DFT results

r2SCAN predicts that Hf-substituted Al₀.₇₅Sc₀.₂₅N in the zinc blende structure, 6.25% of cation sites, charge-balanced by empty cation sites (2.08% of cation sites) (cell and ions relaxed to zero stress, single Al₃₂Sc₁₂Hf₃N₄₈ SQS cell) (remark: not checked against measurements) has a unit-cell parameter a of 4.540 Å.

rev-vdW-DF2 predicts that the reaction Mo(N(CH3)2)2(NH)* → Mo(N(CH3)2)2N* + H* on Mo/N-terminated β-Mo2N(001) (remark: this method missed its lab check) has a barrier height from the adsorbed reactant to the transition state of 0.65 eV.

r2SCAN gives an O atom (bonded to 4 Ga; 3.53 Å from the defect) at an O vacancy holding one H (charge -1; as H on metal; the missing O was bonded to 3 Ga; nearest metals Ga at 1.3 Å, Ga at 1.6 Å, Ga at 2.6 Å, Ga at 3.5 Å and Ga at 3.5 Å) in amorphous Ga2O3 (remark: such values missed their lab check; a learned potential made the glass; metals trap two of the electrons, and in HSE06 such forms are almost never as stable as charge +1) a ¹⁷O NMR quadrupolar coupling parameter C_Q of 2.89 MHz and a η (EFG) of 0.53.

harmonic transition-state theory on optB88-vdW//rev-vdW-DF2 gives the reaction SiHF* → SiF* + H* on Ni/Si-terminated NiSi(111) (remark: the same calculation in rev-vdW-DF2 missed its lab check on barriers; the surface itself rearranges) a log10(kf/s⁻¹) at 200 °C of 7.4, a log10(kf/s⁻¹) at 300 °C of 8.3, a log10(kf/s⁻¹) at 400 °C of 9.0 and a log10 of the reverse rate constant in s⁻¹ at 300 °C, per site at unit coverages of 2.7.

B2GP-PLYP-D3(BJ)//ωB97X-D3(BJ) gives ClCO⁺ formation from gas-phase COCl₂ (e⁻ + COCl₂ → ClCO⁺ + Cl + 2e⁻) (remark: not checked against measurements) an Eth (thermochemical, 0 K) of 11.47 eV.

rev-vdW-DF2 predicts that the reaction cyclo[CCCCHCHCH]* → CCHCHCHCC* on Si-terminated tetragonal WSi2(112) (remark: the barrier may be too low, as DFT didn't follow the whole path) has a length of the breaking C-C bond at the TS of 2.10 Å, a magnitude of the TS imaginary frequency with the slab atoms held fixed of 152 cm^-1, a q_Bader(ads) at the TS of -2.69 e and a zero-point energy correction to the forward activation energy of -0.12 eV.

DD-PBE0 on HSE06 geometries gives Ga on Si's site next to Sn on Si's site in diamond cubic Si in Fd-3m (charge 0, spin 1/2, about C3v symmetry, nucleus: Si with 4 Si at 2.35 to 2.36 Å, 5.94 Å from the atom with the most spin, mean of 3 alike) (remark: probably depends on the cell's size; the isotropic part lacks core polarization) a ²⁹Si isotropic hf coupling (Axx + Ayy + Azz)/3 of -2.54 MHz and an anisotropic HF interaction constant b for ²⁹Si (defined by A∥ = a + 2b) of -1.68 MHz.

HISS gives an O vacancy with added N near the interface of amorphous SiO2 on amorphous InGaZnO4 (6.4 Å into the amorphous InGaZnO4 from interface 1) (remark: one site in one model; the glass itself may hold the carrier; includes a wider rearrangement of the stack; an unsure charge correction; the same calculation in HSE06 missed its lab check) an Et − Ev (+4/-1), a-InGaZnO₄ of 2.74 eV.